Computed values

| Formula | Space group | Case | Theory | Formation energy with the Fermi level at midgap [eV] |
|---|---|---|---|---|
| rhombohedral ordered Ga1.5Al0.5O3 | No. 148 | Mg_Ga defect, Wyckoff position 6c at (0, 0, 0.18), growth conditions giving the defect its lowest formation energy | r2SCAN with HSE06 band edges | 0.68 |